Computed values

rutile cell of 12 TiO2 formula units with 2 Ti replaced with Dy and 1 O atom removed, lowest arrangement found, stress-free, space group P1 / r2SCAN+rVV10 (remark: not checked against measurements; the rutile cell is partly reconstructed; the rutile cell can't hold a distortion that may lower it) / avg. bond distance for Dy: 2.237 Å / minimum bond length around Dy: 2.180 Å / effective coordination number of Dy: 6 / maximum dysprosium offset with respect to its site in the ideal structure: 0.38 Å / avg. bond distance for Ti: 1.917 Å / minimum bond length around Ti: 1.742 Å